Compound & Symmetry & Case & Theory & Result \\
\hline
Y3SbTe2 & Immm & (011) surface, ending in Y over Sb and, on the other side, ending in Te over Y and Te & r²SCAN+rVV10 & mean E_surf 0.95 J/m²; half the trace of the mean surface stress tensor (tensile positive) 1.0 N/m \\
rhombohedral Ir₃S₈ (11-20) surface & R-3 & IrS₂ termination above S and, on the other side, S termination above S and Ir₂S₂ & r2SCAN meta-GGA & mean E_surf 0.97 J/m²; half the trace of the mean surface stress tensor (tensile positive) 1.1 N/m \\
cubic double perovskite Ba₂YBiO₆ (100) surface & - & YBiO₄ termination above Ba₂O₂ and, on the other side, Ba₂O₂ termination above YBiO₄ & r2SCAN meta-GGA & mean E_surf 1.05 J/m²; E − E_VBM of occupied surface states 0.59 eV; unoccupied surface-state position below the conduction band edge 1.37 eV; half the trace of the mean surface stress tensor (tensile positive) 1.4 N/m \\
Fe2MnGa & I4/mmm & (101) surface, ending in half a plane of Mn over Fe & r2SCAN meta-GGA & mean E_surf 1.98 J/m²; half the trace of the mean surface stress tensor (tensile positive) 1.9 N/m \\
trigonal BaSrGa₂Si₂ (0001) surface & P-3m1 & Ga termination above Si and, on the other side, Ba termination above Ga & r2SCAN meta-GGA & mean E_surf 0.88 J/m²; half the trace of the mean surface stress tensor (tensile positive) 0.6 N/m \\
hexagonal Au₂NbVS₄ (10-11) surface & P-6m2 & S termination above Au, S and S and, on the other side, S termination above Nb & r2SCAN meta-GGA & mean E_surf 1.01 J/m²; half the trace of the mean surface stress tensor (tensile positive) 0.7 N/m \\
tetragonal ZrNi₂P₂ (101) surface & I4/mmm & Ni termination above P and, on the other side, Zr termination above Ni & r2SCAN meta-GGA & mean E_surf 1.24 J/m²; half the trace of the mean surface stress tensor (tensile positive) 1.2 N/m \\
cubic uranium dodecaboride (UB₁₂) & Fm-3m & (111) surface, 6 B termination above 3 B and, on the other side, 3 B termination above U & r2SCAN meta-GGA & mean E_surf 3.18 J/m²; half the trace of the mean surface stress tensor (tensile positive) 0.7 N/m \\
quadruple perovskite calcium copper ruthenate (100) surface & - & 2 O termination above 2 O and 4 Ru and, on the other side, CaCu₃O₄ termination above 2 O & r2SCAN meta-GGA & mean E_surf 1.46 J/m²; half the trace of the mean surface stress tensor (tensile positive) 0.5 N/m \\
Ru6ZnSi5 & Immm & (011) surface, ending in Zn over Ru and, on the other side, ending in Ru over Si and Ru & r2SCAN meta-GGA & mean E_surf 2.36 J/m²; half the trace of the mean surface stress tensor (tensile positive) 3.0 N/m \\
α-Ta5Si3 & I4/mcm & (112) surface, ending in Si over 2 Ta and, on the other side, ending in Ta over 4 Si & r2SCAN meta-GGA & mean E_surf 2.42 J/m²; half the trace of the mean surface stress tensor (tensile positive) 2.8 N/m \\
tetragonal Zr₂Ni₂InSb (101) surface & I-42d & Ni termination above ZrSb and, on the other side, ZrSb termination above Ni & r2SCAN meta-GGA & mean E_surf 1.95 J/m²; E − E_VBM of occupied surface states 0.30 eV; half the trace of the mean surface stress tensor (tensile positive) 0.8 N/m \\
AgZn2GaSe4 & Pm & (010) surface, ending in ZnGaSe2 over AgZnSe2 and, on the other side, ending in AgZnSe2 over ZnGaSe2 & r2SCAN meta-GGA & mean E_surf 0.32 J/m²; half the trace of the mean surface stress tensor (tensile positive) 0.5 N/m \\
tetragonal Ca₂MgRh₄Ge₃ (100) surface & P-4m2 & CaMgRh₂Ge termination above CaRh₂Ge₂ and, on the other side, CaRh₂Ge₂ termination above CaMgRh₂Ge & r2SCAN meta-GGA & mean E_surf 1.32 J/m²; half the trace of the mean surface stress tensor (tensile positive) 1.2 N/m \\
tetragonal AgCuPSe₄ (101) surface & I-4 & a half-occupied layer of Se termination above Ag and, on the other side, a half-occupied layer of Se termination above Se and Cu & r²SCAN+rVV10 & mean E_surf 0.35 J/m²; half the trace of the mean surface stress tensor (tensile positive) 0.0 N/m \\
tetragonal Ag₂MnAlSe₄ (001) surface & I-4 & Ag (out of AgMn) termination above 2 Se and, on the other side, Mn (out of AgMn) termination above 2 Se & r²SCAN+rVV10 & mean E_surf 0.57 J/m²; half the trace of the mean surface stress tensor (tensile positive) -0.3 N/m \\
Mg3Cr2Al18 & Fd-3m & (111) surface, ending in 3 Al over Mg3Cr and, on the other side, ending in Mg over 3 Al & r2SCAN meta-GGA & mean E_surf 1.07 J/m²; half the trace of the mean surface stress tensor (tensile positive) 2.1 N/m \\
hexagonal ScAgGe (10-10) surface & P-62m & a half-occupied layer of Ag termination above Ge and, on the other side, a half-occupied layer of Ag termination above ScAgGe & r2SCAN meta-GGA & mean E_surf 1.50 J/m²; half the trace of the mean surface stress tensor (tensile positive) 1.1 N/m \\
Sr2BiIrO6 & P21/c & (001) surface, ending in O over 2 Sr and, on the other side, ending in 2 O over BiIr & r2SCAN meta-GGA & mean E_surf 0.94 J/m²; half the trace of the mean surface stress tensor (tensile positive) 0.4 N/m \\
Ba3ZrRuO7 & I4mm & (101) surface, ending in half a plane of Ba over O, Ba and O & r2SCAN meta-GGA & mean E_surf 0.97 J/m²; half the trace of the mean surface stress tensor (tensile positive) 1.7 N/m \\
tetragonal Ca₄SbAsO (101) surface & I4mm & a half-occupied layer of CaO termination above Ca & r2SCAN meta-GGA & mean E_surf 0.83 J/m²; half the trace of the mean surface stress tensor (tensile positive) 0.4 N/m \\
monoclinic Rh₂Al₉ (001) surface & P2₁/c & Rh termination above 2 Al and, on the other side, Al termination above 3 Al & r2SCAN meta-GGA & mean E_surf 1.53 J/m²; half the trace of the mean surface stress tensor (tensile positive) 0.6 N/m \\
hexagonal PrPdPb (11-21) surface & P-62m & 2 Pd termination above 2 Pr and, on the other side, PdPb termination above Pr & r2SCAN meta-GGA & mean E_surf 0.89 J/m²; half the trace of the mean surface stress tensor (tensile positive) 1.3 N/m \\
tetragonal SrMnCuGe₂ (001) surface & I-4m2 & Sr termination above Ge and, on the other side, Ge termination above MnCu & r2SCAN meta-GGA & mean E_surf 1.10 J/m²; half the trace of the mean surface stress tensor (tensile positive) 0.4 N/m \\
orthorhombic Ag₂ZnSnTe₂S₂ (010) surface & Fmm2 & ZnSnS₂ termination above Te and, on the other side, Te termination above 2 Ag & r²SCAN+rVV10 & mean E_surf 0.39 J/m²; half the trace of the mean surface stress tensor (tensile positive) 1.2 N/m \\
tetragonal ordered Mg₀.₂Hg₀.₈Se (101) surface & I-4m2 & Hg termination above Se and Mg and, on the other side, Se termination above Hg and Se & r²SCAN+rVV10 & mean E_surf 0.41 J/m²; half the trace of the mean surface stress tensor (tensile positive) 0.2 N/m \\
monoclinic trivanadium pentoxide (V₃O₅) & P2/c & (001) surface, 2 O termination above 2 V, O, O, 2 V, O, O, 2 V, 2 O, 2 O, 2 O, 2 V and 2 O and, on the other side, 2 O termination above 2 O and 2 V & r²SCAN+U & mean E_surf 1.24 J/m²; half the trace of the mean surface stress tensor (tensile positive) 0.2 N/m \\
rhombohedral cesium germanium chloride (10-10) surface & R3m & Cl termination above CsGe and, on the other side, 2 Cl termination above CsGe & r²SCAN+rVV10 & mean E_surf 0.18 J/m²; half the trace of the mean surface stress tensor (tensile positive) 0.1 N/m \\
SnGe3 & P-4m2 & (101) surface, ending in SnGe over Ge and, on the other side, ending in Ge over Ge and SnGe & r2SCAN meta-GGA & mean E_surf 0.93 J/m²; half the trace of the mean surface stress tensor (tensile positive) 0.5 N/m \\
tetragonal LaZn₂AlGe (001) surface & P4/nmm & a half-occupied layer of Ge termination above La and, on the other side, a half-occupied layer of Ge termination above 2 Zn & r2SCAN meta-GGA & mean E_surf 1.26 J/m²; half the trace of the mean surface stress tensor (tensile positive) 1.9 N/m \\
monoclinic Zn₃Mn₃O₈ (20-1) surface & C2/m & Zn termination above Zn and O and, on the other side, Zn termination above O & r2SCAN meta-GGA & mean E_surf 1.22 J/m²; half the trace of the mean surface stress tensor (tensile positive) 1.0 N/m \\
cubic TiFeRhAl (111) surface & F-43m & Ti termination above Rh and, on the other side, Fe termination above Al & r2SCAN meta-GGA & mean E_surf 3.18 J/m²; half the trace of the mean surface stress tensor (tensile positive) 0.4 N/m \\